Simulation summary

An As-for-Al substitution in AlN (defect charge -1, spin moment 1 μ_B, 1×10²⁰ defects per cm³, phonon-electron scattering not included) was studied in HSE06 (partly with r2SCAN force constants) + T-matrix and Boltzmann transport (remark: the same calculation in r2SCAN missed its lab check on dopants that give free carriers; leaves out scattering by the defect's spin or reorientation; from a small supercell, whose images affect the defect strongly), where its mean phonon-defect scattering rate τ⁻¹ at 2 THz from the mass perturbation V_M alone equals 0.44 ns⁻¹, its mean phonon-defect scattering rate τ⁻¹ at 3 THz from the mass perturbation V_M alone equals 3.0 ns⁻¹, its mean phonon-defect scattering rate τ⁻¹ at 4 THz from the mass perturbation V_M alone equals 15 ns⁻¹, its mean phonon-defect scattering rate τ⁻¹ at 6 THz from the mass perturbation V_M alone equals 170 ns⁻¹, its mean phonon-defect scattering rate τ⁻¹ at 8 THz from the mass perturbation V_M alone equals 60 ns⁻¹ and its mean phonon-defect scattering rate τ⁻¹ at 12 THz from the mass perturbation V_M alone equals 56 ns⁻¹. P on O's site in α-Ga2O3 (space group R-3c) (charge +5, P relaxed off the site, like an interstitial beside a vacancy, no free-carrier scattering, 1e20 defects/cm³) was studied in HSE06 (partly with r2SCAN force constants) + T-matrix and Boltzmann transport (remark: the same calculation in r2SCAN missed its lab check on dopants that give free carriers), where its mean phonon-defect scattering rate τ⁻¹ at 1.5 THz from the mass perturbation V_M alone equals 0.010 ns⁻¹, its mean phonon-defect scattering rate τ⁻¹ at 2 THz from the mass perturbation V_M alone equals 0.032 ns⁻¹, its mean phonon-defect scattering rate τ⁻¹ at 3 THz from the mass perturbation V_M alone equals 0.16 ns⁻¹, its mean phonon-defect scattering rate τ⁻¹ at 4 THz from the mass perturbation V_M alone equals 0.34 ns⁻¹, its mean phonon-defect scattering rate τ⁻¹ at 6 THz from the mass perturbation V_M alone equals 0.40 ns⁻¹ and its mean phonon-defect scattering rate τ⁻¹ at 8 THz from the mass perturbation V_M alone equals 13 ns⁻¹. Within HSE06 (partly with r2SCAN force constants) + T-matrix and Boltzmann transport, an In-for-Zn substitution in ZnSe (charge +1, defect conc. 1E20 cm-3, w/o free-carrier scattering) (remark: the same calculation in r2SCAN missed its lab check on dopants that give free carriers) is found to have a mean phonon-defect scattering rate τ⁻¹ at 0.5 THz from the mass perturbation V_M alone of 0.012 ns⁻¹, a mean phonon-defect scattering rate τ⁻¹ at 1 THz from the mass perturbation V_M alone of 0.32 ns⁻¹, a mean phonon-defect scattering rate τ⁻¹ at 1.5 THz from the mass perturbation V_M alone of 5.8 ns⁻¹, a mean phonon-defect scattering rate τ⁻¹ at 2 THz from the mass perturbation V_M alone of 19 ns⁻¹ and a mean phonon-defect scattering rate τ⁻¹ at 3 THz from the mass perturbation V_M alone of 11 ns⁻¹. Co on Zn's site in wurtzite ZnO (space group P63mc) (charge +1, 4 unpaired electrons, no free-carrier scattering, 1e20 defects/cm³) was studied in HSE06 (partly with r2SCAN force constants) + T-matrix and Boltzmann transport (remark: the same calculation in r2SCAN missed its lab check on dopants that give free carriers; leaves out scattering by the defect's spin or reorientation; the change in the bonds probably reaches beyond the atoms calculated), where its mean phonon-defect scattering rate τ⁻¹ at 1.5 THz from the mass perturbation V_M alone equals 0.0083 ns⁻¹, its mean phonon-defect scattering rate τ⁻¹ at 2 THz from the mass perturbation V_M alone equals 0.029 ns⁻¹, its mean phonon-defect scattering rate τ⁻¹ at 3 THz from the mass perturbation V_M alone equals 0.38 ns⁻¹ and its mean phonon-defect scattering rate τ⁻¹ at 4 THz from the mass perturbation V_M alone equals 0.82 ns⁻¹. A P-for-O substitution in tetragonal rutile SnO2 (charge state +3, off-site P (interstitial–vacancy-like), free-carrier scattering neglected, defect concentration 1×10²⁰ cm⁻³) was studied in PBEsol (partly with r2SCAN force constants) + T-matrix and Boltzmann transport (remark: the same calculation in r2SCAN missed its lab check on dopants that give free carriers), where its mean phonon-defect scattering rate τ⁻¹ at 1.5 THz from the mass perturbation V_M alone equals 0.014 ns⁻¹, its mean phonon-defect scattering rate τ⁻¹ at 2 THz from the mass perturbation V_M alone equals 0.044 ns⁻¹, its mean phonon-defect scattering rate τ⁻¹ at 3 THz from the mass perturbation V_M alone equals 0.47 ns⁻¹, its mean phonon-defect scattering rate τ⁻¹ at 4 THz from the mass perturbation V_M alone equals 6.3 ns⁻¹, its mean phonon-defect scattering rate τ⁻¹ at 6 THz from the mass perturbation V_M alone equals 18 ns⁻¹ and its mean phonon-defect scattering rate τ⁻¹ at 8 THz from the mass perturbation V_M alone equals 6.7 ns⁻¹.